Crystal; Case; Functional; Remark; Result
clean Si(100)-p(2×2) surface with asymmetric dimers; "C atom (bonded to 3 H and C; C-C 1.53 Å; one of 2 alike) of intact adsorbed AlEt3, coverage 0.85 × 10¹⁴ cm⁻²"; HSE06 ΔSCF on r2SCAN+rVV10 geometries; "not checked against measurements; at best metastable, as a reacted form is lower"; C 1s XPS chemical shift vs. C bonded to 3 H and one C in gaseous triethylaluminium -1.43 eV
I-covered RhAl(110) surface with Al/Rh termination (atomic I adlayer); 1.01 nm² surface supercell; optB88-vdW//rev-vdW-DF2; not checked against measurements; "E_f per adsorbate at 1.0 nm⁻² (average, referenced to I2(g)) -1.97 eV; E_f per adsorbate at 2.0 nm⁻² (average, referenced to I2(g)) -1.97 eV; E_f per adsorbate at 3.0 nm⁻² (average, referenced to I2(g)) -1.99 eV; E_f per adsorbate at 4.0 nm⁻² (average, referenced to I2(g)) -2.02 eV; E_f per adsorbate at 4.9 nm⁻² (average, referenced to I2(g)) -1.83 eV; E_f per adsorbate at 5.9 nm⁻² (average, referenced to I2(g)) -1.71 eV"
amorphous InGaZnO4; "O vacancy (charge +1; the missing O was bonded to 2 In and 1 Ga; nearest metals In at 1.7 Å, Ga at 1.9 Å, In at 2.3 Å, Ga at 3.7 Å and Ga at 3.7 Å)"; HSE06 on r2SCAN geometries; "not checked against measurements; a learned potential made the glass; this form is never the stable one in HSE06"; "root-mean-square width of the entire electron spin resonance spectrum arising from indium, gallium and hydrogen hyperfine interactions 118.5 mT; second-moment width √M_2 of the full In, Ga and H ESR hyperfine envelope omitting the nucleus with the largest share of M_2 33.3 mT; unpaired-spin participation ratio relative to the cell size (about 170 atoms) 0.057"
CF2O adsorbed on Ru(0001); -; detailed balance with unit sticking on optB88-vdW//rev-vdW-DF2; "the same calculation in rev-vdW-DF2 missed its lab check on binding energies; some starts fell apart, so it may be short-lived"; "log10(k_des/s⁻¹) at 200 °C 7.7; log10(k_des/s⁻¹) at 300 °C 9.3; log10(k_des/s⁻¹) at 400 °C 10.4"